r²SCAN+rVV10 predicts that polar orthorhombic (Pca21) ZrO2 with Ga on 6.25% of the cation sites and Nb on 6.25% of the cation sites (stress-free, one quasi-random Zr28Ga2Nb2O64 cell, single domain, axis 1 the long one and 3 along the polarization as counted from fluorite) (remark: not checked against measurements) has a piezoelectric stress constant e33 of -1.87 C m⁻², a piezoelectric stress constant e31 of -2.50 C m⁻², a piezoelectric stress constant e32 of -2.28 C m⁻², a piezoelectric stress constant e15 of -0.36 C m⁻² and a piezoelectric stress constant e24 of 0.89 C m⁻². DFT (PBEsol) predicts that Sc-doped wurtzite AlN with Sc on 25% of cation sites ((0001) layer biaxially strained by -2%, one quasi-random Al36Sc12N48 structure, one polar domain) (remark: not checked against measurements) has a piezoelectric stress constant e33 of 1.72 C m⁻², a piezoelectric stress constant e31 of -0.79 C m⁻², a piezoelectric stress constant e15 of -0.42 C m⁻² and an effective piezoelectric stress coefficient e31,f of a clamped film of -1.60 C m⁻². HSE06 hybrid DFT gives wz-AlN containing compensating V_cation (2.08% of cation sites) and V_N (2.08% of N sites) (Al47N47 supercell, zero stress, monodomain) a piezoelectric stress constant e33 of 1.56 C m⁻², a piezoelectric stress constant e31 of -0.59 C m⁻², a piezoelectric stress constant e15 of -0.30 C m⁻² and an effective piezoelectric stress coefficient e31,f of a clamped film of -1.07 C m⁻². DFT (PBEsol) predicts that polar o-Hf0.5Zr0.5O2 with 3.12% of the cations replaced by Sr and 1.56% of the O sites left vacant as compensation (stress-free, one Zr16Hf15SrO63 SQS, monodomain, 1 = long axis, 3 = polarization direction with fluorite as the nonpolar reference) (remark: not checked against measurements) has a piezoelectric stress constant e33 of -1.39 C m⁻², a piezoelectric stress constant e31 of -1.38 C m⁻², a piezoelectric stress constant e32 of -1.64 C m⁻², a piezoelectric stress constant e15 of -0.23 C m⁻² and a piezoelectric stress constant e24 of 0.65 C m⁻². r²SCAN+rVV10 gives Pca21-phase ZrO2 doped with 3.12% Al and 3.12% Y (cation-site basis) and containing 1.56% compensating O vacancies (O-site basis) (stress-free, one Zr30AlYO63 SQS, monodomain, 1 = long axis, 3 = polarization direction with fluorite as the nonpolar reference) (remark: not checked against measurements) a piezoelectric stress constant e33 of -1.63 C m⁻², a piezoelectric stress constant e31 of -1.65 C m⁻², a piezoelectric stress constant e32 of -1.78 C m⁻², a piezoelectric stress constant e15 of -0.20 C m⁻² and a piezoelectric stress constant e24 of 0.80 C m⁻². r2SCAN meta-GGA gives Mg-V co-doped wurtzite AlN with 4.17% Mg and 2.08% V on the cation sites (zero external stress, random alloy modelled by one Al45Mg2VN48 SQS, no domain walls) (remark: not checked against measurements) a piezoelectric stress constant e33 of 1.50 C m⁻², a piezoelectric stress constant e31 of -0.57 C m⁻², a piezoelectric stress constant e15 of -0.28 C m⁻² and an effective piezoelectric stress coefficient e31,f of a clamped film of -1.01 C m⁻². DFT-LDA gives wurtzite GaN with Ca on 6.25% of the cation sites and compensating vacancies on 2.08% of the N sites (stress-free, one quasi-random Ga45Ca3N47 cell, single domain) (remark: not checked against measurements) a piezoelectric stress constant e33 of 1.11 C m⁻², a piezoelectric stress constant e31 of -0.42 C m⁻², a piezoelectric stress constant e15 of -0.33 C m⁻² and an effective piezoelectric stress coefficient e31,f of a clamped film of -0.74 C m⁻². DFT (PBEsol) gives Mg-Zr co-doped wurtzite GaN with 8.33% Mg and 8.33% Zr on the cation sites ((0001) layer biaxially strained by -2%, one quasi-random Ga40Mg4Zr4N48 structure, one polar domain) (remark: not checked against measurements) a piezoelectric stress constant e33 of 0.90 C m⁻², a piezoelectric stress constant e31 of -0.66 C m⁻², a piezoelectric stress constant e15 of -0.42 C m⁻² and an effective piezoelectric stress coefficient e31,f of a clamped film of -0.95 C m⁻². DFT-LDA gives wurtzite Zn0.67Mg0.33O doped with Ga (12.5% of cation sites), charge-compensated by cation vacancies (6.25% of cation sites) (zero external stress, random alloy modelled by one Zn23Mg16Ga6O48 SQS, no domain walls) (remark: not checked against measurements) a piezoelectric stress constant e33 of 1.81 C m⁻², a piezoelectric stress constant e31 of -0.69 C m⁻², a piezoelectric stress constant e15 of -0.43 C m⁻² and an effective piezoelectric stress coefficient e31,f of a clamped film of -1.96 C m⁻². HSE06 hybrid DFT predicts that B-doped wurtzite GaN with B on 6.25% of cation sites (zero external stress, random alloy modelled by one Ga45B3N48 SQS, no domain walls) (remark: not checked against measurements) has a piezoelectric stress constant e33 of 0.69 C m⁻², a piezoelectric stress constant e31 of -0.39 C m⁻², a piezoelectric stress constant e15 of -0.26 C m⁻² and an effective piezoelectric stress coefficient e31,f of a clamped film of -0.55 C m⁻². DFT (PBEsol) predicts that Y-doped wurtzite Ga0.75Sc0.25N with Y on 4.17% of cation sites (zero external stress, random alloy modelled by one Ga34Sc12Y2N48 SQS, no domain walls) (remark: not checked against measurements) has a piezoelectric stress constant e33 of 1.69 C m⁻², a piezoelectric stress constant e31 of -0.53 C m⁻², a piezoelectric stress constant e15 of -0.28 C m⁻² and an effective piezoelectric stress coefficient e31,f of a clamped film of -1.38 C m⁻². DFT (PBEsol) gives polar orthorhombic (Pca21) Hf0.75Zr0.25O2 with uncompensated vacancies on 3.12% of the O sites (stress-free, one quasi-random Hf24Zr8O62 cell, single domain, axis 1 the long one and 3 along the polarization as counted from fluorite) (remark: not checked against measurements) a piezoelectric stress constant e33 of -1.71 C m⁻², a piezoelectric stress constant e31 of -1.40 C m⁻², a piezoelectric stress constant e32 of -1.46 C m⁻², a piezoelectric stress constant e15 of -0.21 C m⁻² and a piezoelectric stress constant e24 of 0.69 C m⁻². DFT-LDA predicts that polar orthorhombic (Pca21) ZrO2 with Y on 6.25% of the cation sites and compensating vacancies on 1.56% of the O sites (stress-free, one quasi-random Zr30Y2O63 cell, single domain, axis 1 the long one and 3 along the polarization as counted from fluorite) (remark: not checked against measurements) has a piezoelectric stress constant e33 of -1.63 C m⁻², a piezoelectric stress constant e31 of -0.71 C m⁻², a piezoelectric stress constant e32 of -1.62 C m⁻², a piezoelectric stress constant e15 of -0.08 C m⁻² and a piezoelectric stress constant e24 of 0.77 C m⁻². HSE06 hybrid DFT predicts that Li-Hf co-doped wurtzite AlN with 2.08% Li and 4.17% Hf on the cation sites (zero external stress, random alloy modelled by one Al45Hf2LiN48 SQS, no domain walls) (remark: not checked against measurements) has a piezoelectric stress constant e33 of 1.75 C m⁻², a piezoelectric stress constant e31 of -0.63 C m⁻², a piezoelectric stress constant e15 of -0.31 C m⁻² and an effective piezoelectric stress coefficient e31,f of a clamped film of -1.23 C m⁻². DFT-LDA predicts that polar orthorhombic (Pca21) ZrO2 with Y on 6.25% of the cation sites and F on 3.12% of the anion sites (stress-free, one Zr30Y2O62F2 SQS, monodomain, 1 = long axis, 3 = polarization direction with fluorite as the nonpolar reference) (remark: not checked against measurements) has a piezoelectric stress constant e33 of -1.66 C m⁻², a piezoelectric stress constant e31 of -1.11 C m⁻², a piezoelectric stress constant e32 of -1.62 C m⁻², a piezoelectric stress constant e15 of -0.17 C m⁻² and a piezoelectric stress constant e24 of 0.75 C m⁻². HSE06 hybrid DFT gives columnar-ordered La-substituted wurtzite AlN (La on 8.33% of cation sites, filled columns parallel to the c axis) (Al44La4N48 supercell, zero stress, monodomain) (remark: not checked against measurements) a piezoelectric stress constant e33 of 1.06 C m⁻², a piezoelectric stress constant e31 of -0.51 C m⁻², a piezoelectric stress constant e15 of -0.48 C m⁻² and an effective piezoelectric stress coefficient e31,f of a clamped film of -0.78 C m⁻².